| Compound | Space group | Functional | Result |
|---|---|---|---|
| SrSnSb2O8 | C2/m | SevenNet-l3i5 (machine-learned potential) | Hill-averaged shear modulus G$_{H}$ 23.47 GPa; modulus of elasticity (Hill average) 57.87 GPa; ν$_{H}$ 0.233; polycrystalline longitudinal elastic wave velocity v$_{l}$ 3.721 km s⁻¹; polycrystalline transverse sound velocity 2.196 km s⁻¹; Debye temperature from elastic wave velocities 285.0 K |
| BaSr3SnGe3 | Pmm2 | PET-MAD-S 1.6 (machine-learned potential) | Hill-averaged shear modulus G$_{H}$ 26.41 GPa; modulus of elasticity (Hill average) 64.17 GPa; ν$_{H}$ 0.215; polycrystalline longitudinal elastic wave velocity v$_{l}$ 3.870 km s⁻¹; polycrystalline transverse sound velocity 2.333 km s⁻¹; Debye temperature from elastic wave velocities 243.1 K |
| GaBNSb | P3m1, trigonal | PET-OMat-S (machine-learned potential) | Hill-averaged shear modulus G$_{H}$ 57.19 GPa; modulus of elasticity (Hill average) 142.9 GPa; elastic stiffness coefficient c$_{11}$ 181.7 GPa; elastic stiffness coefficient c$_{12}$ 60.88 GPa; elastic stiffness coefficient c$_{13}$ 28.93 GPa; elastic stiffness coefficient c$_{33}$ 258.6 GPa |
| SrV2PdO8 | P-3 | PET-MAD-S 1.6 (machine-learned potential) | Hill-averaged shear modulus G$_{H}$ 30.22 GPa; modulus of elasticity (Hill average) 72.81 GPa; elastic stiffness coefficient c$_{11}$ 64.64 GPa; elastic stiffness coefficient c$_{12}$ 11.81 GPa; elastic stiffness coefficient c$_{13}$ 36.21 GPa; elastic stiffness coefficient c$_{33}$ 98.88 GPa |
| Cs2Rb4OTe2 | C2/m | DFT (PBEsol) | Hill-averaged shear modulus G$_{H}$ 8.52 GPa; modulus of elasticity (Hill average) 21.55 GPa; highest Γ-point phonon frequency of the simulation cell 252.8 cm-1; E$_{mix}$ (ref. Cs$_{6}$OTe$_{2}$ and Rb$_{6}$OTe$_{2}$, both P$\bar{3}$m1) 4.284 meV per atom; ν$_{H}$ 0.264; polycrystalline longitudinal elastic wave velocity v$_{l}$ 2.483 km s⁻¹ |
| RbKNaP | P63mc | PET-OMAD-S (machine-learned potential) | Hill-averaged shear modulus G$_{H}$ 9.45 GPa; modulus of elasticity (Hill average) 23.66 GPa; elastic stiffness coefficient c$_{11}$ 33.47 GPa; elastic stiffness coefficient c$_{12}$ 12.61 GPa; elastic stiffness coefficient c$_{13}$ 9.64 GPa; elastic stiffness coefficient c$_{33}$ 19.08 GPa |
| Y$_{2}$InGe | Amm2, orthorhombic | SevenNet-0 (machine-learned potential) | Hill-averaged shear modulus G$_{H}$ 19.51 GPa; modulus of elasticity (Hill average) 53.06 GPa; ν$_{H}$ 0.360; polycrystalline longitudinal elastic wave velocity v$_{l}$ 3.894 km s⁻¹; polycrystalline transverse sound velocity 1.823 km s⁻¹; Debye temperature from elastic wave velocities 206.7 K |
| TaCsOBr4 | C2, #5 | SevenNet-0 (machine-learned potential) | Hill-averaged shear modulus G$_{H}$ 5.34 GPa; modulus of elasticity (Hill average) 13.68 GPa; highest Γ-point phonon frequency of the simulation cell 646.1 cm-1; ν$_{H}$ 0.281; polycrystalline longitudinal elastic wave velocity v$_{l}$ 1.938 km s⁻¹; polycrystalline transverse sound velocity 1.070 km s⁻¹ |